Computed values

Li4Cu3Cr3Te2O16 [P1]
functional: r2SCAN+U
mean Bader basin volume (Li): 3.1 Å³
mean Bader basin volume (Cu): 9.0 Å³
mean Bader basin volume (Cr): 7.5 Å³
mean Bader basin volume (Te): 8.9 Å³
mean Bader basin volume (O): 13.0 Å³

Y6In2C [Fm-3m]
functional: r²SCAN
mean Bader basin volume (Y): 19.8 Å³
mean Bader basin volume (In): 46.4 Å³
mean Bader basin volume (C): 18.8 Å³

BaCaSn [P-62m]
functional: r²SCAN
mean Bader basin volume (Ba): 32.8 Å³
mean Bader basin volume (Ca): 18.7 Å³
mean Bader basin volume (Sn): 63.4 Å³

SrAg11Zn [C2/m]
functional: r²SCAN
mean Bader basin volume (Sr): 19.2 Å³
mean Bader basin volume (Ag): 19.4 Å³
mean Bader basin volume (Zn): 14.4 Å³